formula	system	method	remark	bond length Cl-Al [Å]	height above the adsorbate-free surface's top heavy atom [Å]
bare (-111) surface of monoclinic ZrO2	Cl atom (bonded to Al) of intact adsorbed AlCl3, coverage 0.75 per nm²	r2SCAN+rVV10	at best metastable, as a reacted form is lower	2.10	3.1